Computed values

Q: What does r2SCAN+rVV10 shifted to the HSE06 gap give for Sn2PuTlCl8 (No. 2)?
A: The n∞ is 1.87, the electronic contribution to the dielectric constant is 3.49, the 589 nm refractive index is 1.91, the birefringence in the long-wavelength limit is 0.061, the birefringence at 589 nm is 0.065 and the Abbe no. is 32.

Task: estimate the r2SCAN+rVV10 shifted to the HSE06 gap result for ordered Sr0.75Ca0.25Po (No. 65).
Answer: n∞ 2.51, electronic contribution to the dielectric constant 6.31, 589 nm refractive index 2.76, birefringence in the long-wavelength limit 0.001, birefringence at 589 nm 0.002 and direct absorption edge (α = 1 μm⁻¹) 2.68 eV

Q: What does r2SCAN shifted to the HSE06 gap + spin-orbit coupling give for AlTlCs2F6 (No. 225)?
A: The n∞ is 1.61, the electronic contribution to the dielectric constant is 2.59, the 589 nm refractive index is 1.63, the Abbe no. is 48, the direct absorption edge (α = 1 μm⁻¹) is 6.47 eV and the calculated onset energy in excess of the band gap Eg is 0.41 eV.

Q: What does r2SCAN+rVV10 shifted to the HSE06 gap give for Y2BaTe4 (No. 62)?
A: The n∞ is 2.73, the electronic contribution to the dielectric constant is 7.46, the 589 nm refractive index is 3.15, the birefringence in the long-wavelength limit is 0.054, the birefringence at 589 nm is 0.138 and the direct absorption edge (α = 1 μm⁻¹) is 2.15 eV.

Task: estimate the r2SCAN shifted to the HSE06 gap result for RhSbS (No. 31).
Answer: n∞ 3.87, electronic contribution to the dielectric constant 15.0, 589 nm refractive index 5.29, birefringence in the long-wavelength limit 0.044, birefringence at 589 nm 0.130 and direct absorption edge (α = 1 μm⁻¹) 1.55 eV

Q: What does r2SCAN+rVV10 shifted to the HSE06 gap give for Tl3Y3SnS8 (R-3m)?
A: The n∞ is 2.51, the electronic contribution to the dielectric constant is 6.31, the 589 nm refractive index is 2.68, the birefringence in the long-wavelength limit is 0.028, the birefringence at 589 nm is 0.035 and the direct absorption edge (α = 1 μm⁻¹) is 1.71 eV.

Task: estimate the r2SCAN+U+rVV10 shifted to the HSE06 gap result for VTiRbBr6 (No. 15).
Answer: n∞ 1.84, electronic contribution to the dielectric constant 3.37, 589 nm refractive index 1.95, birefringence in the long-wavelength limit 0.050, birefringence at 589 nm 0.139 and direct absorption edge (α = 1 μm⁻¹) 2.23 eV

Task: estimate the r2SCAN shifted to the HSE06 gap result for NdOF (neodymium oxide fluoride) (No. 62).
Answer: n∞ 1.86, electronic contribution to the dielectric constant 3.47, 589 nm refractive index 1.89, birefringence in the long-wavelength limit 0.008, birefringence at 589 nm 0.008 and Abbe no. 54
When NdOF (phase not stated) is measured, the refractive index is 1.82 (at 589 nm).

Task: estimate the r2SCAN+U shifted to the HSE06 gap result for Zn2V3O8 (P-1).
Answer: n∞ 2.25, electronic contribution to the dielectric constant 5.04, 589 nm refractive index 2.35, birefringence in the long-wavelength limit 0.266, birefringence at 589 nm 0.312 and direct absorption edge (α = 1 μm⁻¹) 2.67 eV

Q: What does r2SCAN shifted to the HSE06 gap give for PbSb2O6-type CaSb2O6 (P-31m)?
A: The n∞ is 1.81, the electronic contribution to the dielectric constant is 3.28, the 589 nm refractive index is 1.84, the birefringence in the long-wavelength limit is 0.063, the birefringence at 589 nm is 0.066 and the Abbe no. is 47.

Task: estimate the r2SCAN+rVV10 shifted to the HSE06 gap result for C4H4ClN3 (No. 64).
Answer: n∞ 1.83, electronic contribution to the dielectric constant 3.34, 589 nm refractive index 1.88, birefringence in the long-wavelength limit 0.121, birefringence at 589 nm 0.136 and Abbe no. 19

Q: What does r2SCAN+rVV10 shifted to the HSE06 gap give for NbP2NCl12 (C2/c)?
A: The n∞ is 1.90, the electronic contribution to the dielectric constant is 3.60, the 589 nm refractive index is 1.97, the birefringence in the long-wavelength limit is 0.026, the birefringence at 589 nm is 0.032 and the Abbe no. is 15.